K<sub>3</sub>Cl<sub>2</sub>I(11-20) surface (#164), 9.2 Å thick film / MACE-MPA-0+D3(BJ) (machine-learned potential) / surface energy 0.37 J/m2
MgBe<sub>2</sub>Se<sub>3</sub>(010) surface (#9), 17.3 Å thick film / HSE06 / surface energy 0.48 J/m2
CuSnBiTe<sub>3</sub>(110) surface (#11), 7.7 Å thick film / PET-MAD-S 1.6 (machine-learned potential) / surface energy 0.22 J/m2
HfTiNi<sub>2</sub>(100) surface (#11), 9.5 Å thick film / PBEsol / surface energy 1.90 J/m2
Mg<sub>2</sub>CdSe<sub>2</sub>Te(100) surface (#36), 19.6 Å thick film / r2SCAN / surface energy 0.47 J/m2
Y<sub>3</sub>Ni<sub>2</sub>CuAl<sub>3</sub>(10-10) surface (#189), 12.1 Å thick film / HSE06 (remark: doubtful: it includes the strain energy of another functional's geometry) / surface energy 1.58 J/m2
TaRh<sub>3</sub>(0001) surface (#194), 6.6 Å thick film / r²SCAN+D3(BJ) / surface energy 3.14 J/m2
MgNi<sub>2</sub>Ga(110) surface (#123), 6.2 Å thick film / MS-PBEl (remark: doubtful: it includes the strain energy of another functional's geometry) / surface energy 1.29 J/m2
silver antimony disulfide(100) surface (#62), 6.2 Å thick film / optPBE-vdW (remark: doubtful: it includes the strain energy of another functional's geometry) / surface energy 0.44 J/m2
Mg<sub>2</sub>Cd<sub>2</sub>HgTe<sub>5</sub>(100) surface (#44), 4.6 Å thick film / PET-MAD-S 1.6 (machine-learned potential) / surface energy 0.26 J/m2
Lu2Au2In (P4/mbm), (100) surface, 7.7 Å film / HISS (remark: doubtful: it includes the strain energy of another functional's geometry) / surface energy 1.41 J/m2
Cu<sub>2</sub>ZnCl<sub>4</sub>(101) surface (#121), 14.2 Å thick film / PBEsol+U (remark: doubtful: it includes the strain energy of another functional's geometry) / surface energy 0.11 J/m2
IrGe4 (Ccce), (001) surface, 5.7 Å film / HSEsol (remark: doubtful: it includes the strain energy of another functional's geometry) / surface energy 1.11 J/m2
MnAu<sub>3</sub>(0001) surface (#194), 11.7 Å thick film / rev-vdW-DF2 (remark: not the ground state; doubtful: it includes the strain energy of another functional's geometry) / surface energy 1.14 J/m2
Ti4CSb2 (I4/mmm), (001) surface, 14.0 Å film / r²SCAN+SOC / surface energy 0.71 J/m2
wurtzite cadmium(II) telluride(10-10) surface, 11.9 Å thick film / r²SCAN+rVV10 (remark: doubtful: it includes the strain energy of another functional's geometry) / surface energy 0.33 J/m2
HgZnSe<sub>2</sub>(110) surface (#122), 4.2 Å thick film / r²SCAN+SOC (remark: doubtful: it includes the strain energy of another functional's geometry) / surface energy 0.24 J/m2
CsRbHCl(11-20) surface (#160), 4.5 Å thick film / r2SCAN / surface energy 0.19 J/m2
NbPd<sub>7</sub>(100) surface (#139), 3.9 Å thick film / r²SCAN+SOC (remark: doubtful: it includes the strain energy of another functional's geometry) / surface energy 1.83 J/m2
HfAgZn (P4/nmm), (100) surface, 7.8 Å film / MS0 (remark: doubtful: it includes the strain energy of another functional's geometry) / surface energy 1.65 J/m2
Sc<sub>3</sub>Ir<sub>2</sub>Zn(101) surface (#123), 9.1 Å thick film / LDA (remark: doubtful: it includes the strain energy of another functional's geometry) / surface energy 2.30 J/m2
Ti<sub>2</sub>NbCo<sub>3</sub>(001) surface (#74), 11.7 Å thick film / r2SCAN / surface energy 2.52 J/m2
Zr<sub>2</sub>Ge(001) surface (#129), 7.7 Å thick film / r²SCAN+rVV10 (remark: doubtful: it includes the strain energy of another functional's geometry) / surface energy 1.99 J/m2
CrRh<sub>5</sub>(10-10) surface (#189), 8.0 Å thick film / r²SCAN+rVV10 / surface energy 3.25 J/m2
BaSrPd2P2 (P-3m1), (11-20) surface, 6.2 Å film / r2SCAN / surface energy 0.99 J/m2
CaMg<sub>5</sub>Ga<sub>2</sub>(010) surface (#71), 12.6 Å thick film / SevenNet-0 (machine-learned potential) / surface energy 0.52 J/m2
La3IrPt (C2/m), (100) surface, 14.2 Å film / PBEsol / surface energy 0.83 J/m2
oP10-chromium tetraboride(001) surface, 8.5 Å thick film / r²SCAN+rVV10 / surface energy 3.54 J/m2
Ta3WMo2 (Cmmm), (100) surface, 11.5 Å film / PBEsol / surface energy 2.90 J/m2
MoSn<sub>2</sub>O<sub>6</sub>(001) surface (#136), 19.4 Å thick film / MACE-MPA-0 (machine-learned potential) / surface energy 0.94 J/m2
trigonal KLi2LuSb2(11-20) surface (P-3m1, no. 164), 9.2 Å film / r²SCAN+rVV10+SOC (remark: doubtful: it includes the strain energy of another functional's geometry) / surface energy 0.58 J/m2
Cd<sub>4</sub>SSe<sub>3</sub>(010) surface (#12), 7.9 Å thick film / HSE06 (remark: doubtful: it includes the strain energy of another functional's geometry) / surface energy 0.47 J/m2